| formula | system | method | bond distance R(Mo–H) [Å] | minimum bond distance r_min(Mo–Mo) [Å] | d_max(Mo–Mo) [Å] |
|---|---|---|---|---|---|
| adsorbate-free Mo(110) | surface Mo atom (bonded to H and 10 Mo; level with the adsorbate-free surface's top heavy atom) beside intact adsorbed Hf(NEt2)4, adsorption density 0.65 nm⁻² | r2SCAN+rVV10 | 2.15 | 2.64 | 3.19 |